GaAl2As3 (Pmn21), (100) surface, 8.0 Å film; r2SCAN; ionisation energy: 5.5 eV
Zn3S2Se (P3m1), (11-20) surface plane, thickness t = 7.7 Å; TPSS; ionisation energy: 6.0 eV
CoPbO6At (P312), (11-20) surface plane, thickness t = 5.2 Å; r2SCAN; ionisation energy: 5.9 eV
In2SSe2 (C2/m), two-dimensional (2D) nanosheet, thickness of 2 layers; HISS; ionisation energy: 7.0 eV
RbLi2AcBi2 (P-3m1), (11-20) surface plane, thickness t = 7.3 Å; BEEF-vdW; ionisation energy: 3.6 eV
HgGaTeI (P3m1), two-dimensional (2D) nanosheet, 1-layer; optB88-vdW (remark: doubtful); ionisation energy: 5.6 eV
Pb2HfRuO6 (I4/m), (100) surface plane, thickness t = 5.6 Å; HSEsol (remark: doubtful: the run may have ended in a false, metastable or unconverged electronic or spin state); ionisation energy: 5.6 eV
Pb3S2Se (Immm), (100) surface plane, thickness t = 4.2 Å; optPBE-vdW; ionisation energy: 4.9 eV
IrSiTe (P2_1/c), (100) surface plane, thickness t = 17.3 Å; TASK; ionisation energy: 5.1 eV
MgAu2F8 (C2/m), two-dimensional (2D) nanosheet, thickness of 2 layers; r2SCAN+D3(BJ); ionisation energy: 8.4 eV
TlHfS2Cl (P21/m), (100) surface, 16.0 Å film; HSE06; ionisation energy: 6.2 eV
Cs2SnCl4Br2 (I4/mmm), (100) surface plane, thickness t = 3.8 Å; LDA; ionisation energy: 6.6 eV
Cs2TlCl5 (I4mm), (100) surface, 15.4 Å film; r2SCAN; ionisation energy: 7.5 eV
Ge3S2I2 (C2/m), sheet, 1 layer; r2SCAN+rVV10; ionisation energy: 5.4 eV
rubidium metaphosphate (P2_1/c), (001) surface plane, thickness t = 12.0 Å; TASK; ionisation energy: 6.4 eV
plutonium tribromide (Cmcm), two-dimensional (2D) nanosheet, thickness of 2 layers; LDA+U; ionisation energy: 7.0 eV
MgHg4Te5 (R3m), (010) surface plane, thickness t = 9.2 Å; optPBE-vdW; ionisation energy: 5.2 eV
RaBe2P2 (I4/mmm), (100) surface plane, thickness t = 7.5 Å; r2SCAN+D3(BJ)-ATM; ionisation energy: 4.1 eV
gamma-tellurium dioxide, (100) surface plane, thickness t = 10.7 Å; SG4; ionisation energy: 6.5 eV
GeSc2Te4 (I-4m2), (100) surface plane, thickness t = 8.7 Å; HSE06; ionisation energy: 4.9 eV
Ag2HgGeSeTe3 (Cm), (010) surface, 4.4 Å film; HSE06; ionisation energy: 6.0 eV
Sb4Se3Te3, sheet; LDA (remark: doubtful); ionisation energy: 5.4 eV
Hf2S3Te (Pm), two-dimensional (2D) nanosheet, thickness of 2 layers; r2SCAN+D3(BJ) (remark: doubtful); ionisation energy: 5.1 eV
MgAgCl3 (P2_1/m), (001) surface plane, thickness t = 17.7 Å; r2SCAN; ionisation energy: 6.6 eV